1. thermally driven ALD of molybdenum on Mo(110) with [Mo(η5-C5H5)(CO)2(NO)] in the first half-cycle and HCOOH in the second, doses: 10 Pa for 2 s then 100 Pa for 10 s, with 5 s purges: a mean-field microkinetic model on RPBE//rev-vdW-DF2 (worse than guessing on published processes) (remark: this model missed its lab check; the model has no sink for the precursor's carbon, so any that stays limits growth; saturation is unsure, as dense layers rebuild the surface; no growth of Mo, with solid C favoured; that may be false, as this functional puts deposition too far uphill) net Mo growth per cycle (100 °C) 0.00 atoms/nm², net Mo growth per cycle (200 °C) 0.00 atoms/nm², net Mo growth per cycle (300 °C) 0.00 atoms/nm², net Mo growth per cycle (400 °C) 0.00 atoms/nm²